Calculated properties

## orthorhombic Y₂PdCuAl₄(010) [Amm2], 6.4 Å thick
HSE06 hybrid DFT results
calculated band-gap energy: 0.00 eV

## cubic AlSb, lead dopant on an aluminum site (Pb(Al)), substituted fraction x = 1/27
r2SCAN+rVV10 results
remark: doubtful
net magnetic moment of the simulation cell (spin only): 0.250 μB
maximum local spin moment: 0.021 μB

## rhombohedral Cu₄Al₃ [R3̄]
HISS results
electronic density of states near the Fermi level (within about 0.4 eV): 0.123 states/eV per atom

## orthorhombic SnGe₈Si₃ [Pmm2], neutral missing silicon atom (V(Si)) (site 2 of 3), 24-atom host supercell, chemical potentials taken from the elemental phases
r2SCAN meta-GGA results
ΔEf: 3.06 eV